Calculated properties

Crystal  Symmetry  Method  Remark  ΔH_f [eV atom⁻¹]
PtTaNbTe6  Cm  vdW-DF-C09  -  -0.28
Ga2B3P5  Cm  LDA  -  -0.25
ZrTi2Re8Al  P3m1  OFR2  doubtful: it includes the strain energy of another functional's geometry  -0.21
Zr2Sn  P4/nmm  PBEsol  -  -0.53